First-principles data

Calculations on a Zn atom (bonded to 4 O; 3.33 Å from the defect) at interstitial H (charge +1; as a hydroxyl; nearest metals Zn at 2.3 Å, Zn at 2.3 Å, Zn at 2.5 Å, Zn at 2.6 Å and Zn at 2.6 Å) in amorphous Ga-Zn mixed oxide with a molar Ga-to-Zn ratio of 1:5 with r²SCAN (remark: not checked against measurements; a learned potential made the glass; without the cell's charged background, about 0.2 eV higher per unit of positive charge; with the core hole its sign may differ) yield an initial-state Zn 1s binding-energy shift (relative to its element's mean in the defect-free film) of 0.40 eV and an initial-state Zn 1s binding-energy shift (relative to the same atom without the defect) of -0.01 eV. With r²SCAN, we obtain for a Zn atom (bonded to 4 O; 3.20 Å from the defect) at two interstitial H from a split H2 (charge 0; as one H on metal and a hydroxyl; the metals nearest to either H are Zn at 1.7 Å, Zn at 1.8 Å, Zn at 2.2 Å, In at 2.6 Å and In at 2.8 Å) in a-InGaZnO (In:Ga:Zn = 2:1:3) (remark: not checked against measurements; a learned potential made the glass; with the core hole its sign may differ) an initial-state Zn 1s binding-energy shift (relative to its element's mean in the defect-free film) of -0.45 eV and an initial-state Zn 1s binding-energy shift (relative to the same atom without the defect) of 0.02 eV. With r²SCAN, we obtain for a Zn atom (bonded to 4 O; 3.83 Å from the defect) at an O vacancy holding one H (charge -1; as H on metal; the missing O was bonded to 3 In and 1 Zn; nearest metals Zn at 1.8 Å, In at 1.9 Å, Zn at 2.0 Å, In at 2.8 Å and In at 3.7 Å) in amorphous In-Zn mixed oxide with a molar In-to-Zn ratio of 1:3 (remark: not checked against measurements; a learned potential made the glass; it may ionize in a larger cell; metals trap two of the electrons, and in HSE06 such forms are almost never as stable as charge +1; includes a lasting rearrangement of the glass; without the cell's charged background, about 0.2 eV higher per unit of positive charge; with the core hole its sign may differ) an initial-state Zn 1s binding-energy shift (relative to its element's mean in the defect-free film) of -0.28 eV and an initial-state Zn 1s binding-energy shift (relative to the same atom without the defect) of 0.04 eV. With r²SCAN, we obtain for a Zn atom (bonded to 4 O; 3.53 Å from the defect) at an O vacancy (charge 0; the missing O was bonded to 1 Ga and 2 Zn; nearest metals Ga at 1.5 Å, Zn at 1.6 Å, Zn at 1.7 Å, Zn at 3.5 Å and Zn at 3.6 Å) in amorphous Ga-Zn mixed oxide with a molar Ga-to-Zn ratio of 1:1 (remark: not checked against measurements; a learned potential made the glass; with the core hole its sign may differ) an initial-state Zn 1s binding-energy shift (relative to its element's mean in the defect-free film) of -0.02 eV and an initial-state Zn 1s binding-energy shift (relative to the same atom without the defect) of 0.07 eV. With r²SCAN, we obtain for a Zn atom (neighbours O at 1.87, 1.89 and 1.90 Å; nearest metal Zn at 2.78 Å; 2.33 Å from the defect) at an O vacancy (charge +2; the missing O was bonded to 1 In, 1 Ga and 2 Zn; nearest metals Ga at 1.9 Å, Zn at 2.3 Å, Zn at 2.3 Å, In at 2.8 Å and Zn at 3.4 Å) in a-InGaZnO (In:Ga:Zn = 1:3:2) (remark: not checked against measurements; a learned potential made the glass; without the cell's charged background, about 0.2 eV higher per unit of positive charge; with the core hole its sign may differ) an initial-state Zn 1s binding-energy shift (relative to its element's mean in the defect-free film) of 0.86 eV and an initial-state Zn 1s binding-energy shift (relative to the same atom without the defect) of 1.09 eV. With r²SCAN, we obtain for a Zn atom (bonded to 4 O; 3.48 Å from the defect) at interstitial H (charge -1; as a hydroxyl; nearest metals Zn at 2.4 Å, Zn at 2.4 Å, Zn at 2.5 Å, Zn at 2.8 Å and In at 2.9 Å) in a-InGaZnO (In:Ga:Zn = 1:1:2) (remark: not checked against measurements; a learned potential made the glass; it may ionize in a larger cell; metals trap two of the electrons, and in HSE06 such forms are almost never as stable as charge +1; includes a lasting rearrangement of the glass; without the cell's charged background, about 0.2 eV higher per unit of positive charge; with the core hole its sign may differ) an initial-state Zn 1s binding-energy shift (relative to its element's mean in the defect-free film) of -0.07 eV and an initial-state Zn 1s binding-energy shift (relative to the same atom without the defect) of 0.09 eV. Calculations on a Zn atom (bonded to 4 O; 3.33 Å from the defect) at an O vacancy holding two H (charge 0; as two H on metals; the missing O was bonded to 3 In; nearest metals In at 1.9 Å, In at 2.3 Å, In at 2.4 Å, Zn at 3.2 Å and Zn at 3.3 Å) in amorphous In-Zn oxide (In:Zn = 1:1) with r²SCAN (remark: not checked against measurements; a learned potential made the glass; includes a lasting rearrangement of the glass; with the core hole its sign may differ) yield an initial-state Zn 1s binding-energy shift (relative to its element's mean in the defect-free film) of 0.00 eV and an initial-state Zn 1s binding-energy shift (relative to the same atom without the defect) of -0.06 eV. With r²SCAN, we obtain for a Zn atom (bonded to 5 O; 3.38 Å from the defect) at interstitial H (charge +1; as a hydroxyl; nearest metals In at 2.5 Å, Zn at 2.5 Å, In at 2.6 Å, In at 2.8 Å and In at 3.0 Å) in a-InGaZnO (In:Ga:Zn = 4:1:1) (remark: not checked against measurements; a learned potential made the glass; without the cell's charged background, about 0.2 eV higher per unit of positive charge; with the core hole its sign may differ) an initial-state Zn 1s binding-energy shift (relative to its element's mean in the defect-free film) of -0.40 eV and an initial-state Zn 1s binding-energy shift (relative to the same atom without the defect) of -0.01 eV. Calculations on a Zn atom (bonded to 4 O; 3.32 Å from the defect) at interstitial H (charge -1; as H on metal; nearest metals Zn at 1.9 Å, In at 1.9 Å, Zn at 2.2 Å, Zn at 2.5 Å and Zn at 3.2 Å) in a-InGaZnO (In:Ga:Zn = 1:1:4) with r²SCAN (remark: not checked against measurements; a learned potential made the glass; usually not the lowest form at this charge; includes a lasting rearrangement of the glass; without the cell's charged background, about 0.2 eV higher per unit of positive charge; with the core hole its sign may differ) yield an initial-state Zn 1s binding-energy shift (relative to its element's mean in the defect-free film) of -0.43 eV and an initial-state Zn 1s binding-energy shift (relative to the same atom without the defect) of 0.05 eV. With r²SCAN, we obtain for a Zn atom (bonded to 4 O; 3.11 Å from the defect) at an O vacancy (charge +2; the missing O was bonded to 1 Ga and 3 Zn; nearest metals Ga at 1.8 Å, Zn at 2.2 Å, Zn at 2.3 Å, Zn at 2.3 Å and Zn at 3.1 Å) in amorphous Ga-Zn mixed oxide with a molar Ga-to-Zn ratio of 1:2 (remark: not checked against measurements; a learned potential made the glass; without the cell's charged background, about 0.2 eV higher per unit of positive charge; with the core hole its sign may differ) an initial-state Zn 1s binding-energy shift (relative to its element's mean in the defect-free film) of -0.46 eV and an initial-state Zn 1s binding-energy shift (relative to the same atom without the defect) of 0.20 eV. Calculations on a Zn atom (bonded to 5 O; 3.23 Å from the defect) at interstitial H (charge -1; as H on metal; nearest metals Ga at 1.6 Å, Zn at 2.5 Å, Zn at 3.0 Å, Zn at 3.1 Å and Zn at 3.2 Å) in amorphous Ga-Zn oxide (Ga:Zn = 2:1) with r²SCAN (remark: not checked against measurements; a learned potential made the glass; usually not the lowest form at this charge; without the cell's charged background, about 0.2 eV higher per unit of positive charge; with the core hole its sign may differ) yield an initial-state Zn 1s binding-energy shift (relative to its element's mean in the defect-free film) of -0.09 eV and an initial-state Zn 1s binding-energy shift (relative to the same atom without the defect) of 0.04 eV. Calculations on a Zn atom (bonded to 4 O and 1 H; to 4 O without the defect; 1.88 Å from the defect) at interstitial H (charge -1; as H on metal; nearest metals Zn at 1.6 Å, Zn at 1.9 Å, Zn at 2.7 Å, Ga at 2.9 Å and Zn at 3.3 Å) in a-InGaZnO (In:Ga:Zn = 1:3:6) with r²SCAN (remark: not checked against measurements; a learned potential made the glass; usually not the lowest form at this charge; includes a lasting rearrangement of the glass; without the cell's charged background, about 0.2 eV higher per unit of positive charge; with the core hole its sign may differ) yield an initial-state Zn 1s binding-energy shift (relative to its element's mean in the defect-free film) of 0.10 eV and an initial-state Zn 1s binding-energy shift (relative to the same atom without the defect) of -0.13 eV. With r²SCAN, we obtain for a Zn atom (bonded to 4 O; 3.68 Å from the defect) at interstitial H (charge -1; as H on metal; nearest metals In at 1.8 Å, In at 1.9 Å, In at 3.0 Å, In at 3.4 Å and Zn at 3.7 Å) in amorphous In-Zn mixed oxide with a molar In-to-Zn ratio of 2:1 (remark: not checked against measurements; a learned potential made the glass; usually not the lowest form at this charge; includes a lasting rearrangement of the glass; without the cell's charged background, about 0.2 eV higher per unit of positive charge; with the core hole its sign may differ) an initial-state Zn 1s binding-energy shift (relative to its element's mean in the defect-free film) of 0.26 eV and an initial-state Zn 1s binding-energy shift (relative to the same atom without the defect) of 0.23 eV. With r²SCAN, we obtain for a Zn atom (bonded to 4 O; 3.66 Å from the defect) at an O vacancy holding one H (charge +1; as H on metal; the missing O was bonded to 3 In and 1 Zn; nearest metals Zn at 2.0 Å, In at 2.3 Å, In at 2.4 Å, In at 2.8 Å and In at 2.8 Å) in amorphous In-Ga-Zn oxide (In:Ga:Zn = 5:1:6) (remark: not checked against measurements; a learned potential made the glass; without the cell's charged background, about 0.2 eV higher per unit of positive charge; with the core hole its sign may differ) an initial-state Zn 1s binding-energy shift (relative to its element's mean in the defect-free film) of 0.36 eV and an initial-state Zn 1s binding-energy shift (relative to the same atom without the defect) of -0.05 eV. Calculations on a Zn atom (bonded to 4 O; 3.60 Å from the defect) at an O vacancy with two H 4.1 and 4.2 Å away (charge 0; as two H on metals; the missing O was bonded to 4 In; the metals nearest to the vacant site are In at 2.3 Å, In at 2.6 Å, In at 2.6 Å, In at 2.8 Å and Zn at 3.0 Å) in amorphous In-Zn oxide (In:Zn = 1:2) with r²SCAN (remark: not checked against measurements; a learned potential made the glass; with the core hole its sign may differ) yield an initial-state Zn 1s binding-energy shift (relative to its element's mean in the defect-free film) of 0.28 eV and an initial-state Zn 1s binding-energy shift (relative to the same atom without the defect) of 0.01 eV. Calculations on a Zn atom (bonded to 4 O; 2.36 Å from the defect) at two interstitial H from a split H2 (charge 0; as one H on metal and a hydroxyl; the metals nearest to either H are In at 1.8 Å, Zn at 2.3 Å, Zn at 2.4 Å, In at 2.8 Å and In at 2.8 Å) in amorphous In-Zn mixed oxide with a molar In-to-Zn ratio of 5:1 with r²SCAN (remark: not checked against measurements; a learned potential made the glass; with the core hole its sign may differ) yield an initial-state Zn 1s binding-energy shift (relative to its element's mean in the defect-free film) of 0.22 eV and an initial-state Zn 1s binding-energy shift (relative to the same atom without the defect) of 0.04 eV. With r²SCAN, we obtain for a Zn atom (bonded to 4 O; 2.44 Å from the defect) at interstitial H (charge +1; as a hydroxyl; nearest metals Zn at 2.2 Å, Zn at 2.4 Å, Zn at 2.4 Å, Zn at 2.7 Å and In at 2.7 Å) in amorphous In-Zn mixed oxide with a molar In-to-Zn ratio of 1:5 (remark: not checked against measurements; a learned potential made the glass; includes a lasting rearrangement of the glass; without the cell's charged background, about 0.2 eV higher per unit of positive charge; with the core hole its sign may differ) an initial-state Zn 1s binding-energy shift (relative to its element's mean in the defect-free film) of 0.39 eV and an initial-state Zn 1s binding-energy shift (relative to the same atom without the defect) of 0.15 eV. Calculations on a Zn atom (bonded to 3 O; to 4 O without the defect; 2.61 Å from the defect) at an O vacancy (charge 0; the missing O was bonded to 3 In and 1 Zn; nearest metals In at 2.1 Å, In at 2.1 Å, Zn at 2.6 Å, In at 2.9 Å and Zn at 3.7 Å) in amorphous In-Ga-Zn oxide (In:Ga:Zn = 10:1:1) with r²SCAN (remark: not checked against measurements; a learned potential made the glass; with the core hole its sign may differ) yield an initial-state Zn 1s binding-energy shift (relative to its element's mean in the defect-free film) of 0.79 eV and an initial-state Zn 1s binding-energy shift (relative to the same atom without the defect) of 0.86 eV. Calculations on a Zn atom (bonded to 4 O; 2.34 Å from the defect) at interstitial H (charge -1; as a hydroxyl; nearest metals Zn at 2.3 Å, Zn at 2.4 Å, In at 2.5 Å, Zn at 2.7 Å and Ga at 2.8 Å) in amorphous In-Ga-Zn oxide (In:Ga:Zn = 5:1:3) with r²SCAN (remark: not checked against measurements; a learned potential made the glass; the structure isn't a minimum in HSE06; it may ionize in a larger cell; metals trap two of the electrons, and in HSE06 such forms are almost never as stable as charge +1; includes a lasting rearrangement of the glass; without the cell's charged background, about 0.2 eV higher per unit of positive charge; with the core hole its sign may differ) yield an initial-state Zn 1s binding-energy shift (relative to its element's mean in the defect-free film) of 0.11 eV and an initial-state Zn 1s binding-energy shift (relative to the same atom without the defect) of -0.08 eV. Calculations on a Zn atom (bonded to 4 O and 1 H; to 4 O without the defect; 1.75 Å from the defect) at an O vacancy with one H 2.8 Å away (charge -1; as H on metal; the missing O was bonded to 3 In; the metals nearest to the vacant site are In at 1.9 Å, In at 2.0 Å, In at 2.5 Å, In at 3.1 Å and In at 3.2 Å) in a-InGaZnO (In:Ga:Zn = 4:2:3) with r²SCAN (remark: not checked against measurements; a learned potential made the glass; metals trap two of the electrons, and in HSE06 such forms are almost never as stable as charge +1; without the cell's charged background, about 0.2 eV higher per unit of positive charge; with the core hole its sign may differ) yield an initial-state Zn 1s binding-energy shift (relative to its element's mean in the defect-free film) of -0.08 eV and an initial-state Zn 1s binding-energy shift (relative to the same atom without the defect) of 0.02 eV. With r²SCAN, we obtain for a Zn atom (bonded to 4 O; 2.42 Å from the defect) at interstitial H (charge +1; as a hydroxyl; nearest metals Ga at 2.3 Å, Zn at 2.4 Å, Zn at 2.5 Å, Zn at 2.5 Å and Ga at 2.9 Å) in a-InGaZnO4 at a low density of 5.53 g/cm³ (remark: not checked against measurements; a learned potential made the glass; without the cell's charged background, about 0.2 eV higher per unit of positive charge; with the core hole its sign may differ) an initial-state Zn 1s binding-energy shift (relative to its element's mean in the defect-free film) of 0.50 eV and an initial-state Zn 1s binding-energy shift (relative to the same atom without the defect) of 0.53 eV. Calculations on a Zn atom (bonded to 4 O; 3.76 Å from the defect) at an O vacancy holding one H (charge -1; as H on metal; the missing O was bonded to 1 In, 1 Ga and 1 Zn; nearest metals Ga at 1.5 Å, In at 1.8 Å, Zn at 2.3 Å, In at 3.4 Å and Ga at 3.6 Å) in amorphous In-Ga-Zn oxide (In:Ga:Zn = 1:4:1) with r²SCAN (remark: not checked against measurements; a learned potential made the glass; metals trap two of the electrons, and in HSE06 such forms are almost never as stable as charge +1; without the cell's charged background, about 0.2 eV higher per unit of positive charge; with the core hole its sign may differ) yield an initial-state Zn 1s binding-energy shift (relative to its element's mean in the defect-free film) of -0.01 eV and an initial-state Zn 1s binding-energy shift (relative to the same atom without the defect) of -0.14 eV.